Computed values

Crystal	Space group	Theory	Remark	Alloy formation enthalpy from the I-42d parent compounds BaSiN2 and BaGeN2 [meV per atom]
ordered BaSi0.5Ge0.5N2	I-4, tetragonal	PBEsol+D3(BJ)	doubtful: it includes the strain energy of another functional's geometry	10.30